Holes in Mg2HgCdS4 (I-42m) was studied in HSE06+SOC, where its peak τ-scaled power factor σS²/τ at room temperature under the constraint abs(S) ≥ 100 μV K⁻¹ equals 14 ×10¹⁰ W/(m K² s).